Q: What does r2SCAN+D4 give for Y<sub>5</sub>N<sub>3</sub>F<sub>4</sub> (space group I4/mmm, #139)?
A: The bulk modulus K is 150 GPa.

Q: What does DFT-r2SCAN give for the (0001) TiNb<sub>3</sub>O<sub>6</sub> surface (space group P6<sub>3</sub>22, #182)?
A: The ionization energy is 3.36 eV.